Calculated properties

Q: What does r2SCAN meta-GGA give for the (11-20) surface of Hf6NiAlSb (P-6) (no spin)?
A: The surface energy is 1.9 J/m2.

Task: estimate the r2SCAN meta-GGA result for the (015) face of NbV2W7 (P2/m).
Answer: surface energy 3.3 J/m2

Q: What does r2SCAN meta-GGA give for the (131) face of PaNi2OsBe2 (Cmmm) (ISPIN = 1)?
A: The surface energy is 2.3 J/m2.

Task: estimate the r2SCAN meta-GGA result for the (101) face of V5B6 (Cmmm).
Answer: surface energy 3.4 J/m2

Q: What does r2SCAN meta-GGA give for the (011) surface of ZrTa2C2 (Immm)?
A: The surface energy is 2.7 J/m2.

Task: estimate the r2SCAN meta-GGA result for the (10-11) face of RbBeNbO4 (P31c).
Answer: surface energy 0.8 J/m2

Q: What does r2SCAN meta-GGA give for the (100) face of BeZnGa4SnGeP8 (Pmn2_1)?
A: The surface energy is 0.8 J/m2.

Q: What does r2SCAN meta-GGA give for the (10-10) surface of SiO2 (P61)?
A: The surface energy is 1.7 J/m2.
Measurements on SiO2 (quartz, P3121) find a surface energy of 1.03 J/m² ((10-10) face).

Task: estimate the r2SCAN meta-GGA result for the (111) face of TaNb6W3 (P2_1/m).
Answer: surface energy 2.9 J/m2

Task: estimate the r2SCAN meta-GGA result for the (10-11) face of Y3Ni2IrAl3 (P-62m) (ISPIN = 1).
Answer: surface energy 1.5 J/m2